Calculated properties

1. orthorhombic K₄SnTe₂Se₂ (Pnma, no. 62): r2SCAN+rVV10 ΔE(VB1–VB2) 0.03 eV
2. cubic Ca₃In₂Ge₃O₁₂ (Ia3̄d, no. 230): r²SCAN ΔE(VB1–VB2) 0.00 eV
3. Ge2SeI2 (R-3m): r2SCAN+rVV10 ΔE(VB1–VB2) 1.26 eV
4. cubic Li₂ZnGe (F4̄3m, no. 216): r²SCAN ΔE(VB1–VB2) 0.00 eV
5. tetragonal DyYCu₂O₂Se₂ (P4mm, no. 99): r²SCAN ΔE(VB1–VB2) 0.00 eV
6. triclinic C₁₈H₁₄N₄O₂ (P1̄, no. 2): r2SCAN+rVV10 ΔE(VB1–VB2) 0.54 eV
7. monoclinic In₄SnSe₇ (Pc, no. 7): r2SCAN+rVV10 ΔE(VB1–VB2) 0.00 eV
8. alpha-Hg₂MoO₄: r2SCAN+rVV10 ΔE(VB1–VB2) 0.68 eV
9. monoclinic Li₅BiSi₂O₈ (C2, no. 5): r²SCAN ΔE(VB1–VB2) 0.54 eV
10. monoclinic C₇H₈BiBr₃Te (P2₁/c, no. 14): r2SCAN+rVV10 ΔE(VB1–VB2) 0.00 eV
11. hexagonal In₂O₃ (P6₃/mmc, no. 194): r²SCAN ΔE(VB1–VB2) 0.00 eV
12. monoclinic ordered Sr₀.₅Ca₀.₅TiGeO₅ (P2₁, no. 4): r²SCAN ΔE(VB1–VB2) 0.00 eV